Calculated properties

Q: What does r2SCAN+U give for GeW2O6 (C2/c)?
A: The density is 8.02 g/cm³ and the energy above competing phases is 71 meV/atom.

Task: estimate the r2SCAN result for monoclinic Ga8 Ge2 O15 (22-1) (C2/m, no. 12) (remark: perhaps lowered by a distortion).
Answer: surface energy 0.62 J/m²

Q: What does r2SCAN+rVV10 give for monoclinic Bi2 Ca1 O9 Ta2 (111) (C2/m, no. 12) (remark: perhaps lowered by a distortion)?
A: The surface energy is 1.24 J/m².

Task: estimate the r2SCAN+rVV10 result for PbAs2Te4 (C2/m).
Answer: magnetic moment 0.00 μB per atom

Q: What does Boltzmann equation in r2SCAN+rVV10 give for trigonal Ge1 Si5 (P-3m1, no. 164)?
A: The share of the lattice thermal conductivity that is tunnelling between modes at 300 K by the Boltzmann equation in r2SCAN is 0.00 %, the ratio of the best direction's lattice thermal conductivity to the worst's at 300 K by the Boltzmann equation in r2SCAN is 2.02, the lattice thermal conductivity in its worst direction at 300 K by the Boltzmann equation in r2SCAN is 41.65 W/(m K), the mean width of the phonons, as a share of their frequency, at 300 K by the Boltzmann equation in r2SCAN is 0.30 % and the mean lattice thermal conductivity in r2SCAN with dispersion forces at 300 K is 69.9 W/(m K).

Task: estimate the HSE06 result for monoclinic Ir2 P2 Sn1 Te1 (Pc, no. 7).
Answer: calculated band gap 0.53 eV

Q: What does HSE06 give for rhombohedral Al1 B2 Mo1 O6 (R-3, no. 148)?
A: The volume is 8.9 Å³ per atom.

Q: What does PBEsol with the gap of HSE06, with independent particles give for orthorhombic K2 O2 Pd1 (Immm, no. 71) (gap: HSE06, wavelength: 193, period: 100, width: 30, height: 150)?
A: The film's refractive index n at 193 nm is 2.49 and the film's extinction coefficient k at 193 nm is 1.23.

Task: estimate the r2SCAN result for the (10-10) surface of Ni2BeSi2 (P-3m1) (no spin).
Answer: work function 4.70 eV

Q: What does r2SCAN+rVV10 give for Ba2MgAsP (Cmc21)?
A: The formation energy is -1.24 eV per atom.

Q: What does r2SCAN give for tetragonal As4 B2 Be1 Si1 (I-4, no. 82) (temperature: 300)?
A: The lattice thermal conductivity along c at 300 K by the Boltzmann equation in r2SCAN is 140.96 W/(m K).

Q: What does r2SCAN give for monoclinic Ag1 Ga1 P4 Si1 Sn1 (Pc, no. 7)?
A: The formation energy is -0.20 eV per atom.

Q: What does r2SCAN+rVV10 give for InAl3As4 (Pmn21)?
A: The volume is 23.9 Å³ per atom.

Q: What does r2SCAN+rVV10 give for tetragonal As3 Ga4 Li1 Te2 (I-4m2, no. 119)?
A: The formation energy is -0.53 eV per atom.

Task: estimate the r2SCAN+rVV10 result for trigonal As2 Li2 Th1 (P-3m1, no. 164).
Answer: bulk modulus 57 GPa

Q: What does r2SCAN give for hexagonal Na3 Nb2 O6 Ta1 (0001) (P-6m2, no. 187)?
A: The surface energy is 1.10 J/m².